Calculated properties

Q: What does HSE06 (partly with r²SCAN force constants) + T-matrix and Boltzmann transport give for a Sc dopant on a C site (Sc<sub>C</sub>) in 4H-SiC [P6<sub>3</sub>mc] (4H polytype, hexagonal (h) C site, charge +3, 2 unpaired electrons, Sc relaxed off the site, like an interstitial beside a vacancy, no free-carrier scattering, averaged over directions) (remark: the same calculation in r2SCAN missed its lab check on dopants that give free carriers; the defect's scattering is probably a little low; leaves out scattering by the defect's spin or reorientation; rough, as it's largely extrapolated to long waves; from a small supercell, whose images affect the defect strongly)?
A: The 300 K lattice thermal conductivity at a defect density of 1E21 cm-3 is 56.8 W/(m·K).